| Crystal | Space group | System | Theory | Remark | Result |
|---|---|---|---|---|---|
| α-O | C2/m | at 4.5 GPa | rVV10 | - | lowest ω_opt(Γ) (< 0 if imaginary) 196.4 cm⁻¹ |
| Sr3ZnGe3Si2 | P-62m | - | PBEsol | - | lowest ω_opt(Γ) (< 0 if imaginary) -75.15 cm⁻¹ |
| CaAg2SiSTe3 | Cm | - | PBEsol | - | lowest ω_opt(Γ) (< 0 if imaginary) 16.68 cm⁻¹ |
| TaS2 | R-3m | -2.4% uniaxial strain along [1-100] | LDA | - | lowest ω_opt(Γ) (< 0 if imaginary) 223.1 cm⁻¹ |
| YAgSi | P6_3mc | - | PET-OMAD-S (machine-learned potential) | - | lowest ω_opt(Γ) (< 0 if imaginary) 84.78 cm⁻¹ |
| calcium stannate | R3c | - | LDA | - | lowest ω_opt(Γ) (< 0 if imaginary) 186.7 cm⁻¹ |
| Mg2GeSn | I4/mmm | - | HSE06 | - | lowest ω_opt(Γ) (< 0 if imaginary) 48.48 cm⁻¹ |
| chalcopyrite silver gallium sulfide | - | -4.5% biaxial strain in the (001) plane | PBEsol | - | lowest ω_opt(Γ) (< 0 if imaginary) 33.58 cm⁻¹ |
| Ca4N2HI | R-3m | - | r²SCAN | - | lowest ω_opt(Γ) (< 0 if imaginary) 64.26 cm⁻¹; direction-averaged optical dielectric constant 5.061; mean long-wavelength refractive index 2.250; n_e − n_o -0.013 |
| Rb2LiIrCl6 | I4/m | - | PBEsol | - | lowest ω_opt(Γ) (< 0 if imaginary) 18.07 cm⁻¹ |
| thallium(I) nitrate | R3m | - | r²SCAN | doubtful: it relaxed to a cell whose proportions differ from the given one's by over 8% | lowest ω_opt(Γ) (< 0 if imaginary) 78.83 cm⁻¹ |
| Ru3CuAl4 | P4/mmm | - | PBEsol | - | lowest ω_opt(Γ) (< 0 if imaginary) 110.6 cm⁻¹; basal-plane ρ_e-ph at 300 K 8.322 micro-ohm cm; c-axis electron-phonon resistivity at 300 K 18.21 micro-ohm cm; electron-phonon coupling strength λ 0.197; electronic MFP λ_e (T = 300 K) 14.14 nm |
| WNi3 | P63/mmc | - | MACE-MPA-0 (machine-learned potential) | - | lowest ω_opt(Γ) (< 0 if imaginary) 79.81 cm⁻¹ |
| Cu5Ga | Cmmm | +2% biaxial strain in the (001) plane, other dimensions held | r²SCAN | - | lowest ω_opt(Γ) (< 0 if imaginary) 125.8 cm⁻¹ |
| SrW2O6 | C2/m | -1.5% biaxial strain in the (001) plane, other dimensions held | HISS+SOC | - | lowest ω_opt(Γ) (< 0 if imaginary) 115.4 cm⁻¹ |
| aluminum tetraoxycarbide | Cmc2_1 | +1.5% uniaxial strain along [001] | PBEsol | - | lowest ω_opt(Γ) (< 0 if imaginary) 151.1 cm⁻¹ |
| Pt5Ga | C2/m | - | r²SCAN | - | lowest ω_opt(Γ) (< 0 if imaginary) 37.30 cm⁻¹ |
| MnNiIrSn | Pmmm | - | PBEsol | - | lowest ω_opt(Γ) (< 0 if imaginary) 110.0 cm⁻¹ |
| NaLi2BrI2 | I4/mmm | at 3 GPa | AM05 | - | lowest ω_opt(Γ) (< 0 if imaginary) 47.55 cm⁻¹; direction-averaged optical dielectric constant 3.953; mean long-wavelength refractive index 1.988; n_e − n_o -0.029 |
| Bi2ScAlO6 | R3 | +1.5% biaxial strain in the (0001) plane, other dimensions held | r²SCAN | - | lowest ω_opt(Γ) (< 0 if imaginary) 67.64 cm⁻¹; direction-averaged optical dielectric constant 5.363; mean long-wavelength refractive index 2.316; n_e − n_o -0.069 |
| Cr3Mo2WB6 | C2 | - | r²SCAN | - | lowest ω_opt(Γ) (< 0 if imaginary) 181.1 cm⁻¹ |
| Ta4Nb4MnFe | Cmmm | +2.4% uniaxial strain along [010], other dimensions held | r²SCAN | - | lowest ω_opt(Γ) (< 0 if imaginary) 77.23 cm⁻¹ |
| CaLiScIn | F-43m | - | SOGGA | - | lowest ω_opt(Γ) (< 0 if imaginary) 132.3 cm⁻¹ |
| YZr2N3 | I4/mmm | +0.5% biaxial strain in the (001) plane | SevenNet-0 (machine-learned potential) | - | lowest ω_opt(Γ) (< 0 if imaginary) 125.2 cm⁻¹ |